{"formula": "Y2RuCu", "sg": "Fm-3m", "xc": "DFT (r2SCAN)", "unscreened free-electron (Drude) plasma energy [eV]": 5.11, "energy of the lowest plasmon mode [eV]": 10.56, "plasmonic quality factor −ε_1/ε_2 at 633 nm": 0.23, "solar absorptance at zero transmittance [%]": 41, "visible transmittance T_vis at a film thickness of 10 nm [%]": 31, "average interband contribution to Im(ε) in the 800–2500 nm range": 31}
{"formula": "tetragonal spinel CuMn2O4", "xc": "r2SCAN+U", "unscreened free-electron (Drude) plasma energy [eV]": 1.56, "lowest principal unscreened plasma frequency [eV]": 1.19, "energy of the lowest plasmon mode [eV]": 2.38, "energy width of the transparent range above the plasmon [eV]": 0.70, "plasmonic quality factor −ε_1/ε_2 at 633 nm": 0.26, "solar absorptance at zero transmittance [%]": 66}
{"formula": "Sc6Pd5Sb", "sg": "Cmmm", "xc": "DFT (r2SCAN)", "unscreened free-electron (Drude) plasma energy [eV]": 3.56, "lowest principal unscreened plasma frequency [eV]": 3.08, "energy of the lowest plasmon mode [eV]": 12.61, "plasmonic quality factor −ε_1/ε_2 at 633 nm": 0.31, "solar absorptance at zero transmittance [%]": 43, "visible transmittance T_vis at a film thickness of 10 nm [%]": 51}
{"formula": "Hf8Rh3Ag", "sg": "P4/mmm", "xc": "DFT (r2SCAN)", "unscreened free-electron (Drude) plasma energy [eV]": 3.62, "lowest principal unscreened plasma frequency [eV]": 2.14, "energy of the lowest plasmon mode [eV]": 13.52, "solar absorptance at zero transmittance [%]": 43, "visible transmittance T_vis at a film thickness of 10 nm [%]": 20, "spectral extent of optical hyperbolicity [eV]": 0.00}
{"formula": "InSnSb", "sg": "R3m", "xc": "r2SCAN+rVV10", "unscreened free-electron (Drude) plasma energy [eV]": 5.17, "lowest principal unscreened plasma frequency [eV]": 5.02, "energy of the lowest plasmon mode [eV]": 13.35, "plasmonic quality factor −ε_1/ε_2 at 633 nm": 0.67, "solar absorptance at zero transmittance [%]": 26, "visible transmittance T_vis at a film thickness of 10 nm [%]": 13}
{"formula": "Zr3Cu4Sn6", "sg": "I4/mmm", "xc": "DFT (r2SCAN)", "unscreened free-electron (Drude) plasma energy [eV]": 3.26, "lowest principal unscreened plasma frequency [eV]": 2.22, "energy of the lowest plasmon mode [eV]": 15.11, "solar absorptance at zero transmittance [%]": 42, "visible transmittance T_vis at a film thickness of 10 nm [%]": 20, "spectral extent of optical hyperbolicity [eV]": 0.00}
{"formula": "Ca2GaGe", "sg": "Amm2", "xc": "DFT (r2SCAN)", "unscreened free-electron (Drude) plasma energy [eV]": 2.61, "lowest principal unscreened plasma frequency [eV]": 1.29, "energy of the lowest plasmon mode [eV]": 12.56, "interband threshold energy E_ib [eV]": 0.39, "solar absorptance at zero transmittance [%]": 55, "visible transmittance T_vis at a film thickness of 10 nm [%]": 27}
{"formula": "MoPd6Cu", "sg": "P4/mmm", "xc": "DFT (r2SCAN)", "unscreened free-electron (Drude) plasma energy [eV]": 3.40, "lowest principal unscreened plasma frequency [eV]": 3.03, "energy of the lowest plasmon mode [eV]": 8.62, "plasmonic quality factor −ε_1/ε_2 at 633 nm": 0.41, "solar absorptance at zero transmittance [%]": 30, "visible transmittance T_vis at a film thickness of 10 nm [%]": 11}
{"formula": "BaCuAs2", "sg": "Cmcm", "xc": "DFT (r2SCAN)", "unscreened free-electron (Drude) plasma energy [eV]": 4.72, "lowest principal unscreened plasma frequency [eV]": 1.05, "energy of the lowest plasmon mode [eV]": 12.31, "solar absorptance at zero transmittance [%]": 48, "visible transmittance T_vis at a film thickness of 10 nm [%]": 46, "spectral extent of optical hyperbolicity [eV]": 1.05}
{"formula": "Pd5ZnSe", "sg": "P4/mmm", "xc": "DFT (r2SCAN)", "unscreened free-electron (Drude) plasma energy [eV]": 2.97, "lowest principal unscreened plasma frequency [eV]": 2.60, "plasmonic quality factor −ε_1/ε_2 at 633 nm": 0.44, "solar absorptance at zero transmittance [%]": 35, "visible transmittance T_vis at a film thickness of 10 nm [%]": 21, "spectral extent of optical hyperbolicity [eV]": 0.00}
{"formula": "Ti2RhAl", "sg": "I4/mmm", "xc": "DFT (r2SCAN)", "unscreened free-electron (Drude) plasma energy [eV]": 2.25, "lowest principal unscreened plasma frequency [eV]": 1.56, "energy of the lowest plasmon mode [eV]": 16.60, "solar absorptance at zero transmittance [%]": 42, "visible transmittance T_vis at a film thickness of 10 nm [%]": 23, "spectral extent of optical hyperbolicity [eV]": 0.00}
{"formula": "HfPtCu", "sg": "Cmcm", "xc": "DFT (r2SCAN)", "unscreened free-electron (Drude) plasma energy [eV]": 4.81, "lowest principal unscreened plasma frequency [eV]": 3.25, "energy of the lowest plasmon mode [eV]": 14.79, "plasmonic quality factor −ε_1/ε_2 at 633 nm": 0.21, "solar absorptance at zero transmittance [%]": 43, "visible transmittance T_vis at a film thickness of 10 nm [%]": 36}